DFT results

formula & space group & system & theory & result \\
\hline
Pd₄Au₃ intermetallic & Immm & - & r²SCAN & root-mean-square Fermi velocity 4.18 10⁵ m/s; plasma frequency along a 5.81 eV; plasma frequency along b 5.53 eV; plasma frequency along c 4.71 eV \\
mercury antimonide (HgSb₂) & I4₁22 & - & r2SCAN+rVV10, from the optical spectrum & plasma energy of the free electrons 1.50 eV \\
calcium bismuth oxide (CaBi₂O₅) & Pbca & (021) surface plane & r2SCAN+rVV10 & surface energy 0.91 J/m2 \\
BaPdGa₆ intermetallic & P4/mmm & - & isotropic Eliashberg theory in PBEsol & superconducting temperature by isotropic Eliashberg theory 0.5 K \\